First-principles data

| crystal | symmetry | case | theory | result | expt. |
|---|---|---|---|---|---|
| Hf4 N4 Ta1 | I4/m, No. 87 | - | r²SCAN | cell volume per atom 12.5 Å3/atom | - |
| Sr16Zr7TeO32 | P1 | - | r2SCAN0 | cell volume per atom 15.3 Å3/atom | - |
| Mg2 P2 Se6 | R3̄, No. 148 | - | HSE | net magnetization 0.00 μB per atom | - |
| Os1 Sc2 | Fd3̄m, No. 227 | (110) face | r²SCAN | surface energy 1.53 J m⁻² | - |
| B-Nb2O5 | C2/c | - | DD-RSH-CAM with spin-orbit coupling | calculated bandgap difference (lowest direct − fundamental, DD-RSH-CAM) 0.15 eV | - |
| BaLa2IrPdPt | Cmcm | (010) surface | r2SCAN+rVV10 | surface energy 0.38 J m⁻² | - |
| BiCu2SbS4 | Pmn21 | - | r2SCAN+D4 | cell volume per atom 21.0 Å3/atom | - |
| ScO(NO3) | I4/m | - | r2SCAN+rVV10 | ΔH_f -1.74 eV atom⁻¹ | - |
| MnP-type PdSi | - | - | r²SCAN | mass density 7.56 g/cm^3; decomposition energy ΔE_d (compound minus competing phases) 3 meV per atom; E_coh 4.89 eV atom⁻¹; N(E_F) 0.25 per eV per atom | density 7.76 g/cm³ (MnP type) |
| B2 Bi2 K1 O8 Tl3 | P1, No. 1 | - | r²SCAN | net magnetization 0.00 μB per atom | - |
| KBaMg3As3 | P4/nmm | - | r2SCAN+rVV10 | net magnetization 0.00 μB per atom | - |
| Ca15 Ge8 O32 Si1 | P1, No. 1 | element: Ge | r²SCAN | mean screening shift of the Ge 3d5/2 core level 1.36 eV | - |